{"compound": "InSb (space group F-43m) doped with 9.0×10²⁰ cm⁻³ Si occupying 6.25% of the Sb sublattice", "system": "neutral dopant repeated periodically, cell clamped at the dopant-free r2SCAN+rVV10 lattice, SO coupling ignored", "method": "LAK on r²SCAN geometries", "remark": "the same calculation in HSE06 missed its lab check", "calculated host band gap change from the same number of free holes alone (jellium countercharge, no dopant atoms) [eV]": -0.004, "increase in the optical gap ΔEg,opt (undoped host, equal hole density in jellium) [eV]": 0.595, "conductivity effective mass of the undoped host with an equal hole concentration in jellium [m_e]": 0.408, "unscreened plasma frequency ħω_p (undoped host, same hole density, compensating jellium) [eV]": 1.75}
{"compound": "MgZnO₂ in space group Pmc2₁ with 3.12% Ga substitution on the Mg sublattice, 6.6×10²⁰ cm⁻³", "system": "non-SOC calculation, ordered alloy host at its undoped r2SCAN lattice constants, periodic neutral impurity array", "method": "r2SCAN", "remark": "the same calculation in HSE06 missed its lab check", "calculated Eg(charged) − Eg(neutral) for the undoped host with as many extra electrons in jellium [eV]": -0.014, "optical band gap widening (undoped host, same electron concentration, jellium background) [eV]": 0.747, "m*e,opt of the undoped host at matched carrier density with jellium compensation [m_e]": 0.438, "unscreened ωp of the jellium-compensated pristine host at equal electron concentration [eV]": 1.44}
{"compound": "GaSb (space group F-43m) doped with 2.7×10²⁰ cm⁻³ Sn occupying 1.56% of the Ga sublattice", "system": "neutral dopant repeated periodically, cell clamped at the dopant-free r2SCAN+rVV10 lattice, SO coupling ignored", "method": "LAK on r²SCAN geometries", "remark": "the same calculation in HSE06 missed its lab check", "calculated Eg(charged) − Eg(neutral) for the undoped host with as many extra electrons in jellium [eV]": -0.003}
{"compound": "InSb (space group F-43m) doped with 4.5×10²⁰ cm⁻³ C occupying 3.12% of the Sb sublattice", "system": "neutral dopant repeated periodically, cell clamped at the dopant-free r2SCAN+rVV10 lattice, SO coupling ignored", "method": "LAK on r²SCAN geometries", "remark": "the same calculation in HSE06 missed its lab check", "calculated host band gap change from the same number of free holes alone (jellium countercharge, no dopant atoms) [eV]": -0.002, "increase in the optical gap ΔEg,opt (undoped host, equal hole density in jellium) [eV]": 0.397, "conductivity effective mass of the undoped host with an equal hole concentration in jellium [m_e]": 0.381, "unscreened plasma frequency ħω_p (undoped host, same hole density, compensating jellium) [eV]": 1.28}
{"compound": "heavily beryllium-doped AlP (F-43m, 1.5×10²¹ dopant atoms/cm³ on 6.25% of the aluminum sites)", "system": "regularly spaced neutral dopants, constrained to the pristine r2SCAN cell, no SO coupling", "method": "TASK on r²SCAN geometries", "remark": "the same calculation in HSE06 missed its lab check", "calculated host band gap change from the same number of free holes alone (jellium countercharge, no dopant atoms) [eV]": 0.060, "conductivity effective mass of the undoped host with an equal hole concentration in jellium [m_e]": 0.658, "unscreened plasma frequency ħω_p (undoped host, same hole density, compensating jellium) [eV]": 1.78}
{"compound": "InSb (space group F-43m) doped with 9.0×10²⁰ cm⁻³ Ge occupying 6.25% of the Sb sublattice", "system": "neutral dopant repeated periodically, cell clamped at the dopant-free r2SCAN+rVV10 lattice, SO coupling ignored", "method": "LAK on r²SCAN geometries", "remark": "the same calculation in HSE06 missed its lab check", "calculated host band gap change from the same number of free holes alone (jellium countercharge, no dopant atoms) [eV]": -0.004, "increase in the optical gap ΔEg,opt (undoped host, equal hole density in jellium) [eV]": 0.595, "conductivity effective mass of the undoped host with an equal hole concentration in jellium [m_e]": 0.408, "unscreened plasma frequency ħω_p (undoped host, same hole density, compensating jellium) [eV]": 1.75}
{"compound": "InAlP₂ (space group P-4m2) with 12.5% of the Al atoms replaced by Cd (1.4×10²¹ cm⁻³)", "system": "non-SOC calculation, ordered alloy host at its undoped r2SCAN lattice constants, periodic neutral impurity array", "method": "HSE06 on r²SCAN geometries", "remark": "this method missed its lab check", "calculated host band gap change from the same number of free holes alone (jellium countercharge, no dopant atoms) [eV]": 0.011, "conductivity effective mass of the undoped host with an equal hole concentration in jellium [m_e]": 0.664, "unscreened plasma frequency ħω_p (undoped host, same hole density, compensating jellium) [eV]": 1.68}
{"compound": "substitutionally Ga-doped Zn₂SnO₄ (P₄₁₂₂) (12.5% of Zn sites, 3.1×10²¹ cm⁻³)", "system": "neutral dopants periodically arranged on sites of symmetry 2 with 6-fold oxygen coordination, undoped lattice constants from r2SCAN, SOC omitted", "method": "LAK on r²SCAN geometries", "remark": "the same calculation in HSE06 missed its lab check; another form is close in energy, and other methods may prefer it", "calculated Eg(charged) − Eg(neutral) for the undoped host with as many extra electrons in jellium [eV]": -0.020, "optical band gap widening (undoped host, same electron concentration, jellium background) [eV]": 1.897, "m*e,opt of the undoped host at matched carrier density with jellium compensation [m_e]": 0.571, "unscreened ωp of the jellium-compensated pristine host at equal electron concentration [eV]": 2.73}
{"compound": "AlSb (F-43m) with C on 3.12% of the Sb sites (5.4×10²⁰ cm⁻³)", "system": "periodic array of neutral dopants, at the undoped r2SCAN+rVV10 lattice, no spin-orbit coupling", "method": "TASK on r²SCAN geometries", "remark": "the same calculation in HSE06 missed its lab check", "calculated host band gap change from the same number of free holes alone (jellium countercharge, no dopant atoms) [eV]": 0.019, "conductivity effective mass of the undoped host with an equal hole concentration in jellium [m_e]": 0.410, "unscreened plasma frequency ħω_p (undoped host, same hole density, compensating jellium) [eV]": 1.34}
{"compound": "AlAs (space group F-43m) doped with 6.8×10²⁰ cm⁻³ Be occupying 3.12% of the Al sublattice", "system": "regularly spaced neutral dopants, constrained to the pristine r2SCAN cell, no SO coupling", "method": "TASK on r²SCAN geometries", "remark": "the same calculation in HSE06 missed its lab check", "calculated host band gap change from the same number of free holes alone (jellium countercharge, no dopant atoms) [eV]": 0.028, "conductivity effective mass of the undoped host with an equal hole concentration in jellium [m_e]": 0.557, "unscreened plasma frequency ħω_p (undoped host, same hole density, compensating jellium) [eV]": 1.30}
{"compound": "AlAs (space group F-43m) doped with 6.8×10²⁰ cm⁻³ S occupying 3.12% of the As sublattice", "system": "regularly spaced neutral dopants, constrained to the pristine r2SCAN cell, no SO coupling", "method": "LAK on r²SCAN geometries", "remark": "the same calculation in HSE06 missed its lab check", "calculated Eg(charged) − Eg(neutral) for the undoped host with as many extra electrons in jellium [eV]": -0.002, "m*e,opt of the undoped host at matched carrier density with jellium compensation [m_e]": 0.433, "unscreened ωp of the jellium-compensated pristine host at equal electron concentration [eV]": 1.48}
{"compound": "heavily P-doped ZnO (P6₃mc) at a doping level of 5.9×10²⁰ cm⁻³ (1.39% of Zn replaced)", "system": "neutral dopants in a periodic supercell, lattice constants fixed at the undoped r2SCAN values, 3m site symmetry, without SOC", "method": "LAK on r²SCAN geometries", "remark": "the same calculation in HSE06 missed its lab check", "calculated Eg(charged) − Eg(neutral) for the undoped host with as many extra electrons in jellium [eV]": -0.015, "optical band gap widening (undoped host, same electron concentration, jellium background) [eV]": 1.605, "m*e,opt of the undoped host at matched carrier density with jellium compensation [m_e]": 0.519, "unscreened ωp of the jellium-compensated pristine host at equal electron concentration [eV]": 2.16}
{"compound": "GaAlAs₂:Zn (P-4m2, [Zn] = 6.8×10²⁰ cm⁻³, 6.25% of Ga sites)", "system": "non-SOC calculation, ordered alloy host at its undoped r2SCAN lattice constants, periodic neutral impurity array", "method": "LAK on r²SCAN geometries", "remark": "the same calculation in HSE06 missed its lab check", "calculated host band gap change from the same number of free holes alone (jellium countercharge, no dopant atoms) [eV]": 0.009, "increase in the optical gap ΔEg,opt (undoped host, equal hole density in jellium) [eV]": 0.226, "conductivity effective mass of the undoped host with an equal hole concentration in jellium [m_e]": 0.500, "unscreened plasma frequency ħω_p (undoped host, same hole density, compensating jellium) [eV]": 1.37}
{"compound": "cubic BN (F-43m) with Se on 6.25% of the N sites (5.3×10²¹ cm⁻³)", "system": "periodic array of neutral dopants, at the undoped r2SCAN lattice, no spin-orbit coupling", "method": "TASK on r²SCAN geometries", "remark": "the same calculation in HSE06 missed its lab check", "calculated Eg(charged) − Eg(neutral) for the undoped host with as many extra electrons in jellium [eV]": -0.117, "m*e,opt of the undoped host at matched carrier density with jellium compensation [m_e]": 0.450, "unscreened ωp of the jellium-compensated pristine host at equal electron concentration [eV]": 4.03}
{"compound": "BAs (F-43m) with Si on 3.12% of the B sites (1.1×10²¹ cm⁻³)", "system": "periodic array of neutral dopants, at the undoped r2SCAN lattice, no spin-orbit coupling", "method": "LAK on r²SCAN geometries", "remark": "the same calculation in HSE06 missed its lab check", "calculated Eg(charged) − Eg(neutral) for the undoped host with as many extra electrons in jellium [eV]": -0.009, "m*e,opt of the undoped host at matched carrier density with jellium compensation [m_e]": 0.377, "unscreened ωp of the jellium-compensated pristine host at equal electron concentration [eV]": 2.04}
{"compound": "heavily magnesium-doped SiGe (F-43m, 1.5×10²¹ dopant atoms/cm³ on 6.25% of the silicon sites)", "system": "non-SOC calculation, ordered alloy host at its undoped r2SCAN lattice constants, periodic neutral impurity array", "method": "r2SCAN", "remark": "the same calculation in HSE06 missed its lab check", "calculated host band gap change from the same number of free holes alone (jellium countercharge, no dopant atoms) [eV]": 0.064, "conductivity effective mass of the undoped host with an equal hole concentration in jellium [m_e]": 0.394, "unscreened plasma frequency ħω_p (undoped host, same hole density, compensating jellium) [eV]": 3.20}